Calculated properties

Q: What does HSE06@PBE give for PbGeO2 [Cmc2_1, No. 36]?
A: The calculated smallest direct gap is 2.566 eV.

Q: What does DFT-PBEsol give for HfSn3O8 [C222] (-0.75% biaxial strain in the (001) plane)?
A: The volume is 14 Å³/atom.